Computed values

- Al4TiO8 [C2/m], O monovacancy, site 4i at 0.36 0 0.54: DD-RSH-CAM (remark: further charges may be stable) charge-state transition level (2+/+) referenced to the VBM 4.59 eV, charge-state transition level (2+/+) under the CBM 1.60 eV
- β-silicon nitride, silicon–nitrogen divacancy: HSE06 charge-state transition level (-/3-) referenced to the VBM 2.40 eV, charge-state transition level (-/3-) under the CBM 3.37 eV
- Te2SeO7 [Pmn21], Mn substitutional on Te: HSE06 charge-state transition level (+/0) referenced to the VBM 0.28 eV, charge-state transition level (+/0) under the CBM 4.27 eV, charge-state transition level (0/-) referenced to the VBM 1.37 eV, charge-state transition level (0/-) under the CBM 3.18 eV, charge-state transition level (-/2-) referenced to the VBM 3.32 eV, charge-state transition level (-/2-) under the CBM 1.23 eV
- 2H-molybdenum disulphide, defect pair of a Mo monovacancy and an O substitutional on S: HSE06 (remark: O_S–v_Mo(-3) may not be converged; at or just beyond a band edge in HSE06) charge-state transition level (2-/3-) referenced to the VBM 1.44 eV, charge-state transition level (2-/3-) under the CBM -0.01 eV
- gallium(III) nitride, defect pair of a Ga monovacancy and a Zn substitutional on Ga: HSE06 (remark: Zn_Ga–v_Ga(+1) can rearrange into a lower defect; the host may rearrange around Zn_Ga–v_Ga(+1); Zn_Ga–v_Ga(0) can rearrange into a lower defect; the host may rearrange around Zn_Ga–v_Ga(0); Zn_Ga–v_Ga can rearrange into a lower defect) charge-state transition level (+/0) referenced to the VBM 1.10 eV, charge-state transition level (+/0) under the CBM 2.10 eV
- Ca2MgAs2 [Cmc21], Al substitutional on Mg: HSE06 charge-state transition level (+/0) referenced to the VBM 1.87 eV, charge-state transition level (+/0) under the CBM 0.02 eV
- zircon-type calcium chromate, Ca self-interstitial: HSE06 (remark: further charges may be stable) charge-state transition level (2+/+) referenced to the VBM 2.50 eV, charge-state transition level (2+/+) under the CBM 1.19 eV, charge-state transition level (+/0) referenced to the VBM 2.60 eV, charge-state transition level (+/0) under the CBM 1.10 eV
- SrZn2Sb2 [P-3m1], interstitial Zn: r2SCAN+rVV10 with HSE06 band edges (remark: further charges may be stable) charge-state transition level (+/0) referenced to the VBM 0.12 eV, charge-state transition level (+/0) under the CBM 0.26 eV
- α-Ga4GeO8, Sb substitutional on Ge: HSE06 (remark: further charges may be stable) charge-state transition level (+/0) referenced to the VBM 4.24 eV, charge-state transition level (+/0) under the CBM 0.04 eV
- α-SnO [P4/nmm], K on Sn's site next to a vacancy of Sn: r2SCAN (remark: the host may rearrange around K_Sn–v_Sn(-1); at or just beyond a band edge in HSE06) charge-state transition level (-/3-) referenced to the VBM -0.26 eV
- stannite-type Cu2ZnSiTe4, N substitutional on Te: DD-RSH-CAM charge-state transition level (0/-) referenced to the VBM 0.04 eV, charge-state transition level (0/-) under the CBM 1.34 eV
- zinc(II) oxide, defect pair of a H interstitial defect and an Ag substitutional on Zn: PBE0 charge-state transition level (+/0) referenced to the VBM 0.94 eV
- Bi2WO4(TeO3)2 [C2/c], O vacancy, site 8f at 0.0 0.1 0.9: r2SCAN+rVV10 with HSE06 band edges charge-state transition level (2+/0) referenced to the VBM 2.03 eV, charge-state transition level (2+/0) under the CBM 1.88 eV
- K2NiF4-type Ba2ZrO4, Ba monovacancy: HSE06 charge-state transition level (0/-) referenced to the VBM 0.52 eV, charge-state transition level (0/-) under the CBM 4.08 eV, charge-state transition level (-/2-) referenced to the VBM 0.91 eV, charge-state transition level (-/2-) under the CBM 3.70 eV
- CdZn3O4 [Pmn21], interstitial Zn: r2SCAN with HSE06 band edges (remark: further charges may be stable) charge-state transition level (2+/+) referenced to the VBM 1.89 eV, charge-state transition level (2+/+) under the CBM 0.09 eV, charge-state transition level (+/0) referenced to the VBM 1.96 eV, charge-state transition level (+/0) under the CBM 0.02 eV
- Be2Sn2As3P [C2], Al substitutional on Sn: HSE06 charge-state transition level (0/-) referenced to the VBM 0.03 eV, charge-state transition level (0/-) under the CBM 1.33 eV